Calculated properties

With DFT-PBEsol, we obtain for Sr substituting for Ta in L12 TaRh3 (Pm-3m) (1 in 8) (remark: doubtful) a substitution energy of 3.27 eV.